Simulation summary

When a Sr dopant on a La site (Sr(La)) in rhombohedral lanthanum aluminate [#167] (global-minimum configuration found for each charge state) is calculated with HSE06 hybrid DFT (remark: rough, as the host's stress is far from linear; the supercell may bias an open shell's anisotropy; not checked against measurements), the minimum principal component of the elastic dipole tensor, charge state +1, Fermi level at the valence band maximum (positive for expansion) is -2.1 eV, the middle of the three eigenvalues of the elastic dipole P, charge state q = +1, Fermi level pinned at the VBM, P > 0 for expansion is 1.3 eV and the largest principal value of the elastic dipole tensor in charge state +1 with the Fermi level at the VBM (positive for lattice expansion) is 5.9 eV. We ran r2SCAN meta-GGA on a Sb dopant on a Si site (Sb(Si)) in palladium silicide [#189] (energetically preferred site among the inequivalent ones) and found that its QTAIM atomic charge q(Sb) is 0.56 e, its Sb magnetic moment is 0 μB, its relaxation volume ΔV_rel is 10.5 Å³ and its d_min(Sb-Pd) is 2.55 Å. When a Cu dopant on a Rh site (Cu(Rh)) in rhodium silicide [#62] is calculated with r2SCAN meta-GGA, the QTAIM atomic charge q(Cu) is 0.00 e, the Cu magnetic moment is 0 μB, the relaxation volume ΔV_rel is -0.5 Å³, the d_min(Cu-Si) is 2.43 Å and the d_min(Cu-Rh) is 2.75 Å. We ran HSE06 ΔSCF on r2SCAN+rVV10 geometries on a Ti atom (in Cl3Ti; bonded to 3 Cl, and to O of the surface) of the adsorbed product of the step O-H* + TiCl4 → O-TiCl3* + HCl on Si0.5Ge0.5(100) passivated with OH on the Si end and H on the Ge end of every dimer, switching sides from one dimer to the next in the row (surface coverage 0.82 nm⁻²) (remark: not checked against measurements; one random arrangement of the alloy; the product may have lower forms; less sure, as electrons probably drifted into a level that the hole pulls down; less sure for a transition metal in a compound) and found that its Ti 2p3/2 BE shift from Ti with 4 bonded Cl neighbors in TiCl4 vapor is -3.50 eV. We ran r2SCAN meta-GGA on an H atom (of a hydroxyl; nearest O at 0.981 and 2.07 Å; its O has Ga at 1.91 Å (which has 4 O), Zn at 2.00 Å (4 O), In at 2.47 Å (7 O)) at interstitial H (charge -1; as a hydroxyl; nearest metals Ga at 2.2 Å, Zn at 2.3 Å, In at 2.4 Å, In at 3.0 Å and In at 3.0 Å) in amorphous oxide with a metal composition of In:Ga:Zn = 2:1:1 (remark: such values missed their lab check, which had only other elements; a learned potential made the glass; it may ionize in a larger cell; metals trap two of the electrons, and in HSE06 such forms are almost never as stable as charge +1) and found that its ²H C_Q is 0.251 MHz and its EFG asymmetry parameter η is 0.05. We ran optB88-vdW//rev-vdW-DF2 on SiH3Cl* → SiH3* + Cl* on Si-terminated tetragonal MoSi2(112) with 8.1 Cl/nm² preadsorbed (1.24 nm² of surface per periodic cell) (remark: the same calculation in rev-vdW-DF2 missed its lab check on clean surfaces' barriers; the surface itself rearranges; the layer has a lower arrangement that the search missed; may include a further rebuilding of the surface) and found that its activation energy (E_a) relative to the adsorbed reactant state is 2.51 eV. We ran LAK on r2SCAN geometries on an O atom (bonded to 1 Ga and 3 Zn; 2.80 Å from the defect) at an O vacancy holding two H (charge 0; as two H on metals; the missing O was bonded to 1 Ga and 3 Zn; nearest metals Ga at 1.6 Å, Zn at 2.1 Å, Zn at 2.2 Å, Zn at 3.0 Å and Zn at 3.5 Å) in amorphous Ga-Zn-O with Ga:Zn = 1:5 (remark: such values missed their lab check; a learned potential made the glass; includes a lasting rearrangement of the glass) and found that its ¹⁷O NMR quadrupolar coupling parameter C_Q is 1.83 MHz. When an intermediate of the gas-phase ligand exchange Nb((CH3)3CN)(N(CH3)2)3 + BCl3 → Nb((CH3)3CN)(N(CH3)2)2Cl + BCl2N(CH3)2 (in the singlet state, with the new bonds and those yet to be cleaved) is calculated with ωB97X-D3(BJ), the r(B–N) for the bond made in the reaction is 1.53 Å and the Mayer bond index of the B-N bond that the reaction creates is 0.95. When the first intermediate in the aqueous cleavage of the Si-O bond of Si(OH)3-OH by HF2⁻ with NH4⁺ (3 further explicit waters, etchant at 1 mol/L, its parts already together, associative path; at this point: adduct) is calculated with ωB97M-V/SMD//B3LYP-D4, the Si-O Wiberg bond order (bond to the leaving group) is 0.49. We ran DD-PBE0 on HSE06 geometries on a pair made of a Be dopant on a Si site and a vanadium dopant on a Si site in 4H-silicon carbide (4H polytype, charge -2, spin 1/2, on the hexagonal site of Si and the quasi-cubic site of Si, about Cs symmetry, nucleus: Si with 4 C at 1.87 to 1.91 Å, 3.21 Å from the atom with the most spin, mean of 2 alike) and found that its spin-up minus spin-down electron count in the atom's Voronoi cell is 0.009 electrons. We ran ωB97M-V//r2SCAN+rVV10 on HNMe2 adsorbed on fluorinated α-Al2O3(0001), with 5.1 terminal F and 5.1 bridging F per nm² (coverage 0.73 per nm², intact) (remark: not checked against measurements; a bond of the surface opens) and found that its electronic adsorption energy ΔE_ads, exothermic negative is -1.94 eV. We ran r2SCAN with HSE06 band edges on a Nb dopant on a Ga site (Nb(Ga)) in zinc blende gallium phosphide (remark: a charge may not be stable) and found that its most positive thermodynamically stable charge state is 2 e. We ran LAK on r2SCAN geometries on an O atom (bonded to 3 In and 1 Zn; 3.15 Å from the defect) at an O vacancy (charge +2; the missing O was bonded to 4 In and 1 Zn; nearest metals In at 2.3 Å, In at 2.3 Å, Zn at 2.4 Å, In at 2.4 Å and In at 2.5 Å) in amorphous In-Zn oxide (In:Zn = 2:1) (remark: such values missed their lab check; a learned potential made the glass) and found that its ¹⁷O NMR quadrupolar coupling parameter C_Q is -2.89 MHz. When the band of the rock of CH3 bonded to Si (the 2nd highest in wavenumber of 3 such; one mode per cell) at the reacting site after the step O-H* + SiMe3(OEt) → O-SiMe2(OEt)* + CH4 on α-cristobalite SiO2(101) with 4.9 single silanols per nm² (1.6 nm² cell) is calculated with r2SCAN+rVV10 (remark: not checked against measurements; the product may have lower forms), the I_IR per cell (E ⊥ surface) is 0.2 km/mol. We ran r2SCAN meta-GGA on the N–Si complex (N(O)–Si(Y)) in cubic yttrium oxide (charge +4, C1 symmetry, local vibrational mode: the 2nd highest of 6) and found that its mode kinetic energy fraction on the defect Si is 0.45, its fractional contribution to the kinetic energy of the mode from one oxygen atom located 1.62 Å from the defect silicon is 0.35, its fractional contribution to the kinetic energy of the mode from one oxygen atom located 1.63 Å from the defect silicon is 0.17 and its displacement angle θ relative to ⟨110⟩ (defect Si) is 5 °. We ran DFT (PBEsol) on Ca-doped polar orthorhombic (Pca2_1) HfO2 with Ca on 3.12% of cation sites, compensating vacancies on 1.56% and uncompensated vacancies on 3.12% of the O sites (no applied stress, one SQS realization with cell contents Hf31CaO61) (remark: not checked against measurements) and found that its a is 5.231 Å, its b-axis lattice parameter is 5.015 Å and its unit-cell edge c is 5.046 Å. We ran RPBE on pentamolybdenum trisilicide [#140] (W5Si3 prototype, [110] tensile loading, all other stresses zero) (remark: the same calculation in r2SCAN missed its lab check; in r2SCAN an instability sets in before the peak) and found that its ideal tensile strength σ_ideal at the first Cauchy stress maximum is 25.5 GPa. We ran TASK on N on O's site near the interface of SiO2 on the polar faces of Al0.25Ga0.75N (1.3 Å into the amorphous SiO2 from interface 1, the metal face, (0001), of Al0.25Ga0.75N against SiO2, at a site bonded to 1 Ga + 2 Si) (remark: one site in one model; the same calculation in HSE06 missed its lab check) and found that its energy of the 0/-1 transition level relative to the valence-band edge of Al0.25Ga0.75N is 1.12 eV. We ran DFT (PBEsol) on the Rh(111)/Si-terminated 3C-SiC(111) coincidence interface containing Mg (areal solute density 1/0.75 nm⁻², commensurate 4:3 surface cells, θ = 30°, ε(SiC) = 0.7%, 0.7%) (remark: the same calculation in r2SCAN missed its lab check; an idealized interface, with no sites tried inside the SiC; the conductor would break within itself first) and found that its Rice-Wang change in work of separation per solute atom, solute on the Rh fracture surface (negative if embrittling) is -0.52 eV. We ran r2SCAN meta-GGA on an O atom (bonded to 2 Ga and 1 Zn; 2.86 Å from the defect) at an O vacancy holding two H (charge +2; as one H on metal and a hydroxyl; the missing O was bonded to 2 Ga and 1 Zn; nearest metals Ga at 1.8 Å, Ga at 1.9 Å, Zn at 3.2 Å, Ga at 3.4 Å and Ga at 3.5 Å) in amorphous Ga-Zn-O with Ga:Zn = 2:1 (remark: such values missed their lab check; a learned potential made the glass) and found that its ¹⁷O NMR quadrupolar coupling parameter C_Q is 5.18 MHz and its EFG asymmetry parameter η is 0.33. We ran rev-vdW-DF2 on the band of the umbrella of CH3 bonded to N (mixed with the antisymmetric deformation of CH3 bonded to N; 2 modes per cell) at the reacting site after the step SiMe3(NMe2) → SiMe3* + NMe2* on pristine hexagonal La2O3(0001) (cell covering 1.2 square nanometres) (remark: not checked against measurements; the product may have lower forms) and found that its I_IR per cell (E ⊥ surface) is 0.6 km/mol. When a surface Cu atom (bonded to 8 Cu, and to B and Cl of the adsorbate; 0.1 Å above the adsorbate-free surface's top heavy atom; one of 2 alike) beside intact adsorbed BCl3 on clean Cu(100) surface (surface coverage 0.99 nm⁻²) is calculated with PBEsol ΔSCF on r2SCAN+rVV10 geometries (remark: its lab check passed, but had no case like this), the Cu 2p3/2 BE (vs. E_F, one-point calibration to experiment) is 932.79 eV and the Cu 2p3/2 chemical shift referenced to the substrate's own Cu 2p3/2 line is -0.02 eV. When a Ta dopant on a Ga site (Ta(Ga)) in monoclinic gallium oxide (charge +1, spin 1/2, on the Ga site with 6 O at a mean 2.00 Å, about Cs symmetry, nucleus: Ta with 6 O at 1.97 to 2.14 Å, part of the defect and with the most spin) is calculated with HSE06 hybrid DFT (remark: transition-metal guests' couplings missed their lab check; sensitive to the k-mesh; rough, as it's sensitive to the k-mesh; the orbital term is left out, and may be large; the isotropic part lacks core polarization; in a test radical the isotropic part was over 25% off the all-electron value), the ¹⁸¹Ta anisotropic hyperfine parameter b (A∥ = a + 2b) is -74.3 MHz. We ran transition-state theory on RPBE with r2SCAN+rVV10's prefactor on Fe_1 on Ag(100) (remark: the same calculation in r2SCAN+rVV10 missed its lab check on barriers; the prefactor is assumed, and may be tenfold off) and found that its adatom-surface atom exchange rate per path at 25 °C is 1.3e+08 s⁻¹, its adatom-surface atom exchange rate per path at 100 °C is 1e+09 s⁻¹, its adatom-surface atom exchange rate per path at 250 °C is 1.1e+10 s⁻¹ and its adatom-surface atom exchange rate per path at 400 °C is 4.1e+10 s⁻¹.